First-principles data

ordered ZrS0.25Se1.5Te0.25 [#156], +1% biaxial strain in the (0001) plane by PBE+D3(BJ) → cell length a 3.769 Å, c 24.25 Å, volumetric mass density 5.556 g cm⁻³, average distance from each atom to its closest neighbor 2.686 Å, shortest S nearest-neighbour distance 2.567 Å, distance from sulfur to the furthest atom in its first coordination sphere 2.567 Å